Ru (P63/mmc), jump of one solute Co atom into a neighboring Ru vacancy, 2.64 Å jump with fractional vector 0.33, 0.67, 0.5 | RPBE (remark: not checked against measurements) | migration barrier 1.51 eV